Simulation summary

crystal  symmetry  theory  remark  formation energy from the elements [eV/atom]
Nb2Co2GaBi  I-42d  HSE06  -  -0.09
TaV2Ru  F-43m  LDA  -  -0.25
Li2HgSiSe4  I-4  MS2  doubtful: it includes the strain energy of another functional's geometry  -0.77
Ga5AlN4As2  P3m1  r²SCAN  -  -0.35
Pd2AuZn3  P4/mmm  HSE06  -  -0.56
VNbCN  P4/nmm  MACE-MPA-0 (machine-learned potential)  doubtful: it relaxed to a cell whose proportions differ from the given one's by over 8%  -0.71
Zn3SiGe2P6  C2  PBEsol+D3(BJ)  doubtful: it includes the strain energy of another functional's geometry  -0.17
Tl2ZnGeS4  I-42m  r2SCAN+SOC  -  -0.57
Cu3VS2Te2  Cmm2  LDA  doubtful: it includes the strain energy of another functional's geometry  -0.37
Rh6ZnGaSn4  P6/mmm  r²SCAN  -  -0.38
ZrNbWN3  P-3m1  r2SCAN+rVV10  -  -1.11
TiMoGeC3  P3m1  PET-OMat-S (machine-learned potential)  -  0.25
Ca2NiAuIn4  Amm2  GGA-PBEsol  -  -0.49
Cd5S2Se2Te  R3m  r²SCAN  -  -0.72
ordered Cd0.75Hg0.25Se  R3m  TPSS  doubtful: it includes the strain energy of another functional's geometry  -0.49
SrGeS2  Pm  LDA  -  -1.35